First-principles data

Cr4CoAl3 in P4/mmm, (104) surface by DFT-r2SCAN → work function φ 4.7 eV